Simulation summary

Formula	Symmetry	System	Method	Remark	Maximum zone-center phonon frequency (no LO-TO splitting) [cm^-1]
IrLaNSi	No. 129	-	PBEsol	without LO-TO splitting	807
NbW3	Immm	at 6 GPa	PBEsol	without LO-TO splitting	272